Simulation summary

Q: What does DFT-r2SCAN give for platinum dialuminide(111) (Fm$\bar{3}$m) (fluorite, relaxed 1×1 slab, thickness 17.0 Å, interlayer spacing at the cut 1.70 Å, Al termination on both faces)?
A: The work function is 4.18 eV.

Task: estimate the r²SCAN-D4/SMD//B3LYP-D4 result for hydrolysis of the W–O bond in the WO$_{3}$ cluster model WO$_{2}$(OH)-OWO$_{2}$OH by H2O in aqueous solution (hydrolysis in pure H₂O, 3 explicit waters in addition to the reactants) (remark: this method missed its lab check; the metal has fewer neighbors than in many solids, so may react far more easily than its film; the metal may hold too few waters; ωB97M-V's barriers on metals are below measured ones; forms with a further bridge, which can be much lower, were left out).
Answer: Gibbs energy barrier at 25 °C (largest rise from the reactants or any minimum reached first) 37.8 kJ/mol and log10 of the Eyring rate per bond in s⁻¹ (25 °C, in pure water) 6.2

Q: What does RPBE//rev-vdW-DF2 give for SiCl$_{3}$N(CH$_{3}$)$_{2}$_ads → SiCl$_{2}$N(CH$_{3}$)$_{2}$_ads + Cl_ads on silicon-terminated TaSi$_{2}$(10$\bar{1}$2) (remark: not checked against measurements)?
A: The reaction energy (each species adsorbed separately) is -1.01 eV.

Task: estimate the r²SCAN+rVV10 result for an unsupported 8-cation-layer (111) slab cleaved from ferroelectric o-HfO$_{2}$ (Pca21) (c-axis polarization, per 45 Å² cell: 1 extra F⁻ on the positive side, 1 F in place of O on the negative side) (remark: not checked against measurements; the k-mesh can miss a band edge).
Answer: ionisation energy (polarization's positive face) 7.62 eV, ionisation energy (polarization's negative face) 6.76 eV, electron affinity (polarization's positive face) 3.14 eV, electron affinity (polarization's negative face) 2.28 eV and theoretical band gap (counting any surface states) 4.47 eV

Task: estimate the HSE06 ΔSCF on r²SCAN+rVV10 geometries result for a C atom (bonded to H, 2 C and Mg; one of 10 alike) of intact adsorbed MgCp2 on OH/H-terminated Si(100)-(2×1) (one of each per dimer, all OH on the same side of the dimer row) (coverage 0.85 × 10¹⁴ cm⁻²) (remark: not checked against measurements).
Answer: core-level C 1s binding-energy shift (relative to C bonded to H, 2 C and Mg in gaseous MgCp2) -1.75 eV

Task: estimate the r²SCAN+rVV10 result for a top Al atom (originally bonded to 3 O) carrying 2 Me2amd (the surface has 2 H on its O atoms; Me2amd = N,N'-dimethylacetamidinate) on clean a-Al$_{2}$O$_{3}$ (surface area of 1.11 nm² per cell) (remark: a state may be metastable; crowded by its periodic images; one patch of a glass that a learned potential made).
Answer: Bader charge of the Al atom 2.57 e, total Bader charge of the ligands -1.70 e, outward displacement of the Al atom 0.68 Å, length of the Al atom's shortest bond to the surface 1.76 Å and number of the Al atom's remaining bonds to the surface 3

Task: estimate the r²SCAN+rVV10//rev-vdW-DF2 result for NH* + O* → OH* + N* on Ru(10$\bar{1}$1) (remark: not checked against measurements).
Answer: reaction energy (each species adsorbed separately) 0.51 eV

Task: estimate the r²SCAN-D4//ωB97X-D3(BJ) result for the gas-phase dissociation Ta(NtBu)(NMe2)2 → Ta(NtBu)(NMe2) + NMe2 (remark: not checked against measurements).
Answer: bond dissociation energy at 0 K 3.93 eV